[PBEsol ΔSCF on HSE06 geometries] SiO2/Si3N4 interface, added Sb atom (bonded to 3 N at 2.06 to 2.18 Å; 6.6 Å into the amorphous Si3N4 from the interface) at a Si dangling bond (backed by three N) with Sb in place of the Si (charge 0; 6.6 Å into the amorphous Si3N4 from the interface) in a stack (remark: atoms' shifts narrowly missed their lab check; one small model of the interface): Sb 3d binding energy relative to gas-phase SbH3 (solid referenced to the valence band maximum of amorphous Si3N4, gas to the vacuum level) = -6.74 eV
[r2SCAN] gallium diffusion along the coincidence-site-lattice interface between copper (111) and nitrogen-terminated TiN(111), 4:3 coincidence cell, rotation angle 30°, TiN strained by -2.4% and -2.4% (remark: this method missed its lab check; an idealized interface): Em of the substitutional Ga–Cu vacancy pair along [-101] = 0.72 eV, Em of the substitutional Ga–Cu vacancy pair along [1-21] = 0.72 eV
[LAK on r2SCAN geometries] AlN:B (P63mc, [B] = 1.3×10²¹ cm⁻³, 2.78% of Al sites), periodically repeated neutral dopants, lattice constants fixed at the undoped r2SCAN values, no SOC (remark: not checked against measurements): number of delocalized host-band carriers per dopant atom = 0.00
[PBEsol] monoclinic HfO2(001) after amination, bearing bridging NH2 at 3.8 nm⁻² and bridging OH at 3.8 nm⁻², band of the bend of NH bonded to two Hf and Si (the higher in wavenumber of 2 such; one mode per cell) at the reacting site after the step N-H* + SiMe3(NMe2) → N-SiMe3* + HNMe2, lateral cell size 1.1 nm² (remark: such values missed their lab check in r2SCAN+rVV10; the product may have lower forms): harmonic vibrational frequency = 1080 cm^-1
[ωB97X-D3(BJ)] transition state of the gas-phase ligand exchange SiH(N(CH3)2)3 + GeH4 → SiH2(N(CH3)2)2 + GeH3N(CH3)2, singlet reaction channel: d(Ge–N) of the forming bond = 2.09 Å, Mayer bond order of the forming Ge-N bond = 0.49
[optB88-vdW//rev-vdW-DF2] the reaction Ti(N(CH3)2)Cl2* → TiCl2* + N(CH3)2* on Si-terminated C49-TiSi2(021) (axes a < c < b) (remark: this method puts whole depositions too far uphill): surface reaction energy ΔE, each adsorbate in its own cell = -0.35 eV
[PW6B95-D3(BJ)//ωB97X-D3(BJ)] gaseous CoHBr(CO)2(NO) (remark: spin-contaminated): ET − ES = 37.1 kJ mol⁻¹
[LAK on r2SCAN geometries] amorphous indium gallium oxide with an atomic In:Ga ratio of 1:1, O atom (bonded to 1 In and 2 Ga; 3.04 Å from the defect) at an O vacancy (charge 0; the missing O was bonded to 3 Ga; nearest metals Ga at 1.4 Å, Ga at 1.9 Å, Ga at 2.3 Å, In at 3.4 Å and Ga at 3.7 Å) (remark: such values missed their lab check; a learned potential made the glass): electric quadrupole coupling constant C_Q of the O-17 nucleus = 4.57 MHz
[HSE06] B3 AlP, Cu substituting for Al (remark: this method missed its lab check on levels): E_ZPL (electron capture, initial charge -1) = 0.91 eV, Franck-Condon shift dFC for capture of an electron by a center of charge -1 = 0.17 eV, average vibrational quantum for electron capture by a centre of charge -1 = 46 meV, Huang–Rhys factor (lower bound) for electron capture in the -1 charge state = 3.7, classical barrier height Eb for radiationless electron capture at defect charge -1 = 0.82 eV, PL band maximum ħω_max for radiative capture of a CBM electron in charge state -1 = 0.74 eV
[r2SCAN+rVV10] short-circuited TiN(111)/Al0.67Sc0.33N(0001)/TiN(111) capacitor with a wurtzite film and Ti-terminated electrodes, 8 cation planes thick, ordered alloy with zigzag chains of the rarer cation, rock-salt TiN strained to fit the film, abrupt single-domain model, with Nb in place of the metal of the electrode's first plane at its top interface, polarized away from the top interface, planes counted from the interface that the polarization points away from (remark: not checked against measurements; the electrode is strained by up to 5.6%): g(EF) for cation layer 1 = 0.047 per eV per cation, g(EF) for cation layer 2 = 0.0057 per eV per cation, g(EF) for cation layer 3 = 0.00069 per eV per cation, g(EF) for cation layer 4 = 0.00010 per eV per cation, g(EF) for cation layer 5 = 0.00026 per eV per cation, g(EF) for cation layer 6 = 0.0013 per eV per cation
[optB88-vdW on rev-vdW-DF2 geometries] bare Ru(0001) substrate, ordered monolayer of the phosphonic acid C6H6F9O3P (R-PO(OH)2 → RPO3H* + ½ H2, R = 1H,1H,2H,2H-perfluorohexyl), 2.27 molecules/nm², 1 per cell (remark: not checked against measurements; noisy by about 0.05 eV): substrate workfunction (WF) before SAM deposition = 5.32 eV
[RPBE ΔSCF on r2SCAN+rVV10 geometries] adsorbate-free Mo(110), Si atom (bonded to O and 3 C) of intact adsorbed SiMe3(OH), adsorbate coverage of 0.89 per nm² (remark: its lab check passed, but had no case like this; the hole is probably overscreened in this small cell): EB(Si 2p3/2) (EF = 0, calibrated to one experimental line) = 101.59 eV
[r2SCAN] amorphous indium gallium oxide with an atomic In:Ga ratio of 2:1, O atom (bonded to 3 In and 1 Ga at 1.97 to 2.41 Å), defect-free, melt-quenched sample 8 (remark: such values missed their lab check; a learned potential made the glass): electric quadrupole coupling constant C_Q of the O-17 nucleus = -2.97 MHz, electric field gradient asymmetry parameter = 0.73
[rev-vdW-DF2] SiH4* dissociation into SiH3* and H* on the Si-terminated (112) surface of tetragonal WSi2 with 6.4 preadsorbed Br atoms per nm², simulation cell of 1.24 nm² in the surface plane (remark: this method missed its lab check on clean surfaces' barriers; the layer has a lower arrangement that the search missed; the surface itself rearranges): transition-state energy relative to the gas-phase reactant = 0.60 eV
[LAK on r2SCAN geometries] InGaZnO4 (space group R3m) with 1% H substitution on the O sublattice (4.9×10²⁰ cm⁻³), Ga–Zn layer-segregated crystal, periodically repeated neutral dopant, site next to 1 Ga and 3 Zn, fixed undoped r2SCAN cell, no spin–orbit coupling (remark: the same calculation in HSE06 missed its lab check): calculated band gap change of the undoped host at the same electron concentration in a jellium background = 0.006 eV, optical bandgap increase of the undoped host with as many excess electrons in a homogeneous neutralizing background = 0.773 eV, m*e,opt of the undoped host at matched carrier density with jellium compensation = 0.359 mₑ, intraband plasma frequency of the pure host at equal electron doping with a homogeneous neutralizing background = 1.37 eV
[r2SCAN molecular dynamics] pristine (110) facet of In0.5Ga0.5As, recoil ejection of Ga from the surface, Ga bound to the surface by 3 Ga-As bonds and 0.84 Å lower than the top atom of the slab, kicked 25° off the outward normal along a random unobstructed azimuth, 1.46 nm² lateral cell, 0 K (remark: not checked against measurements; a weaker kick sends it skimming sideways, and might free it in the end): recoil ejection threshold = 6.93 eV, ratio of the recoil energy threshold to the removal energy with atoms held fixed = 1.18
[rev-vdW-DF2] Si2H6(ads) → SiH3SiH2(ads) + H(ads) over Si-precovered (14.4 per nm²) Ru/Si-terminated RuSi(110) of the CsCl type, simulation cell of 0.97 nm² in the surface plane (remark: this method missed its lab check on clean surfaces' barriers): barrier height from the adsorbed reactant to the transition state = 0.67 eV, transition-state energy relative to the gas-phase reactant = 0.30 eV
[rev-vdW-DF2] Mo_Al defect 2.1 Å beneath the Al/Ru-terminated (110) surface of RuAl (remark: this method missed its lab check on pure metals): substitution energy of Mo for Al relative to bulk Mo and bulk Al = 0.55 eV, solute segregation energy (zero at the corresponding site 4.2 Å deep, negative where this site is more stable) = -0.03 eV
[G0W0@ωB97X-D3(BJ)//ωB97X-D3(BJ)] gaseous TaMe3, name: trimethyltantalum (remark: not checked against measurements; a ground state's spin is unsure; spin-contaminated): binding energy of occupied level 1, counted from the highest, with levels of like energy grouped = 6.2 eV, binding energy of occupied level 2, counted from the highest, with levels of like energy grouped = 10.0 eV, binding energy of occupied level 3, counted from the highest, with levels of like energy grouped = 11.2 eV, binding energy of occupied level 4, counted from the highest, with levels of like energy grouped = 13.9 eV, binding energy of occupied level 5, counted from the highest, with levels of like energy grouped = 14.2 eV, binding energy of occupied level 6, counted from the highest, with levels of like energy grouped = 21.7 eV
[r2SCAN] HfB2 (P6/mmm), Si on Hf's site: Bader charge on Si = 0.88 e, μ(Si) = 0 Bohr magnetons, Ω_rel = -1.9 Å3, minimum Si-B distance = 2.33 Å
[ωB97X-D3(BJ)] gas-phase abstraction Cu(P(CH3)3)(acac) + NH2 → Cu(P(CH2)(CH3)2)(acac) + NH3, acac: acetylacetonate: Hirshfeld charge of Cu in the first product = 0.46 e, distance between the newly bonded N and H atoms in the second product = 1.01 Å, Mayer bond order (MBO) of the newly formed N–H bond in the second product = 1.00, Hirshfeld atomic charge of N in the second reaction product = -0.33 e
[r2SCAN] GaN, complex of Be at an interstitial site and B substituting for Ga, charge +2, Cs symmetry, local vibrational mode: the 10th highest of 13, in a phonon gap (remark: its lab check passed, but had no case like this): harmonic vibrational frequency shift on substituting ¹⁰B for the defect's ¹¹B = 1.1 cm^-1
[r2SCAN] ZrHfO4 (Pc), complex of a vacancy on the O sublattice and La substituting for Zr, polar orthorhombic phase, Hf and Zr in alternate (001) planes, charge +1, on the O site with 2 Zr at 2.04 to 2.16 Å and 1 Hf at 2.13 Å, atom: Hf with 6 O at 2.02 to 2.15 Å, 2.4 Å from the defect: ground-state Bader charge of Hf = 2.59 e, Hf Bader charge variation ΔQ with respect to the perfect lattice = -0.07 e
[ωB97X-D3(BJ)] metathesis reaction Mo(CH3)Cl4 + Al(CH3)3 → Mo(CH3)2Cl3 + Al(CH3)2Cl in the gas phase: reaction entropy ΔSr (298 K, 1 bar) = -6.8 J/(mol K), ZPE contribution to the enthalpy of reaction = 4.6 kJ mol⁻¹
[PBEsol on rescaled r2SCAN geometries] ZrAl3 (I4/mmm), free-standing [100] nanowire (d = 0.81 nm), D0₂₃ structure, repeat unit Al9Zr3 (12 atoms) (remark: functionals differ widely on its moments; its moments gain little, and may vanish with more k-points): electronic density of states at the Fermi energy, N(EF) = 0.818 states/(eV atom)
[r2SCAN ΔSCF] amorphous Al2O3 film with W(110) top and bottom electrodes and 6.2 × 10¹⁴ cm⁻² of extra oxygen, Al atom (bonded to 4 O at 1.75 to 1.88 Å and 1 H at 1.80 Å; bonded to the added H; 2.8 Å into the amorphous Al2O3 from the electrode's outer plane) at H on O's site (1.5 Å into the amorphous Al2O3 from the electrode's outer plane) in a stack (remark: atoms' shifts narrowly missed their lab check; one small model of the interface; the stack has a lower, rebuilt form; includes a wider rearrangement of the stack; atoms move off their sites; the shift's zero is unsure by a few tenths of an eV; the frozen core made Al's shifts 12% off in test molecules): Al 2p core-level shift (CLS) referenced to the average binding energy 3 to 5.5 Å from the metal in amorphous Al2O3 with the defect absent = -0.75 eV
[harmonic transition-state theory on optB88-vdW//rev-vdW-DF2] the reaction Si3H8* → SiH3SiH2* + SiH3* on Si-terminated CoSi2(111) precovered with 5.4 Co per nm², 1.12 nm² cell (remark: the same calculation in rev-vdW-DF2 missed its lab check on clean surfaces' barriers; the program warned about an electronic state; the path may rise further; only an estimate, as no saddle converged): log10(k_rev/s⁻¹) at 300 °C, per site at unit coverages = -7.1, log10 of the probability of reaction per surface impingement from the gas at 300 °C = 0.0
[r2SCAN] HfSiO4 (I41/amd), N on O's site next to Si on Hf's site, in its lowest form at each charge (remark: not checked against measurements): lowest principal elastic dipole moment at charge -1 and EF = Ev (positive sign: defect expands the lattice) = -15.4 eV, intermediate principal value of the elastic dipole tensor (positive = expansive) for charge state -1, Fermi level at the VBM = -6.5 eV, highest principal component of the elastic dipole tensor, P_max (charge state -1, Fermi level at the valence band maximum, positive for expansion of the host) = 6.9 eV
[r2SCAN] amorphous In-Ga-Zn-O (In:Ga:Zn = 2:1:3), O atom (bonded to 4 Zn; 3.18 Å from the defect) at an O vacancy holding one H (charge -1; as H on metal; the missing O was bonded to 2 In and 1 Ga; nearest metals In at 1.9 Å, Ga at 1.9 Å, In at 2.4 Å, Zn at 2.6 Å and Zn at 3.3 Å) (remark: such values missed their lab check; a learned potential made the glass; it may ionize in a larger cell; metals trap two of the electrons, and in HSE06 such forms are almost never as stable as charge +1): electric quadrupole coupling constant C_Q of the O-17 nucleus = -2.91 MHz, electric field gradient asymmetry parameter = 0.76
[r2SCAN] amorphous indium gallium oxide with an atomic In:Ga ratio of 1:5, O atom (bonded to 1 In and 2 Ga; to 2 Ga without the defect; 3.52 Å from the defect) at an O vacancy (charge 0; the missing O was bonded to 1 In and 2 Ga; nearest metals Ga at 1.4 Å, In at 2.0 Å, Ga at 2.7 Å, Ga at 2.9 Å and Ga at 3.3 Å) (remark: not checked against measurements; a learned potential made the glass; with the core hole its sign may differ): initial-state O 1s core-level binding energy shift relative to the O average in the defect-free film = -0.84 eV, initial-state O 1s core-level binding energy shift relative to the same atom in the defect-free structure = 0.65 eV
[ωB97X-D3(BJ)] an intermediate of the gas-phase ligand exchange BBr3 + AlI3 → BBr2I + AlBrI2, singlet, with both the old and the new bonds: distance between the Al and Br atoms that become bonded in the reaction = 2.42 Å, MBO(Al–Br) for the bond formed during the reaction = 0.72
[r2SCAN] amorphous In-Ga-Zn-O (In:Ga:Zn = 4:1:1), O atom (bonded to 3 In and 1 Zn; to 3 In without the defect; 2.84 Å from the defect) at an O vacancy with one H 4.1 Å away (charge -1; as H on metal; the missing O was bonded to 3 In and 1 Ga; the metals nearest to the vacant site are In at 1.6 Å, In at 1.7 Å, In at 2.5 Å, In at 3.3 Å and In at 3.4 Å) (remark: such values missed their lab check; a learned potential made the glass; it may ionize in a larger cell; metals trap two of the electrons, and in HSE06 such forms are almost never as stable as charge +1): electric quadrupole coupling constant C_Q of the O-17 nucleus = -1.96 MHz, electric field gradient asymmetry parameter = 0.49